First-principles data

formula	system	theory	remark	filled Kohn-Sham level of H relative to the conduction band minimum, charge -1 [eV]
interstitial H in amorphous In-Ga oxide (In:Ga = 3:1)	mean over 3 sites with 1 Ga around the site	DFT-HSE06	a learned potential made the glass; probably too shallow; leaves out levels buried in the valence band; some of its traps are shallow in r2SCAN, and may ionise in a larger cell	-1.62